Computed values

PBEsol ΔSCF on r2SCAN+rVV10 geometries run on hydroxylated (-111) surface of monoclinic HfO₂ with 2.3 terminal and 2.3 bridging OH groups per nm², surface Hf atom (bonded to 6 O, and to O of the adsorbate; 1.8 Å below the adsorbate-free surface's top heavy atom) beside intact adsorbed EtOH, θ = 0.76 nm⁻² (remark: its lab check passed, but had no case like this; its calibration, in a metal, may not carry over; less sure for a transition metal in a compound) finished: core-level Hf 4f7/2 binding energy (from the vacuum level of the adsorbate-free surface, calibrated to one measured line) = 21.12 eV
PBEsol ΔSCF on r2SCAN+rVV10 geometries run on α-cristobalite SiO₂(101) slab with single (Q3) silanols at a coverage of 4.9 nm⁻², Hf atom (in Cl3H3HfO4Ta; bonded to 2 O and 3 Cl, and to O of the surface) of the adsorbed product of the step Ta-O-H* + HfCl4 → Ta-O-HfCl3* + HCl (earlier: TaCl5 binds at O-H and loses Cl as HCl, then H2O replaces the grafted group's Cl with OH, releasing HCl (four times)), θ = 0.61 nm⁻² (remark: its lab check passed, but had no case like this; its calibration, in a metal, may not carry over; the product may have lower forms; less sure for a transition metal in a compound) finished: core-level Hf 4f7/2 binding energy (from the vacuum level of the adsorbate-free surface, calibrated to one measured line) = 22.46 eV
HSE06 ΔSCF on r2SCAN+rVV10 geometries run on Si(100)-(2×1) with two Cl atoms per dimer, one at each end, Hf atom (in F4Hf; bonded to 4 F, and to Cl of the surface) of reacted HfF4 (turned into ClF4Hf (with Cl from the slab, on Si)), θ = 0.85 nm⁻² (remark: its lab check passed, but had no case like this; its calibration, in a metal, may not carry over; other products may be lower; less sure, as electrons probably drifted into a level that the hole pulls down; less sure for a transition metal in a compound) finished: core-level Hf 4f7/2 binding energy (from the vacuum level of the adsorbate-free surface, calibrated to one measured line) = 23.00 eV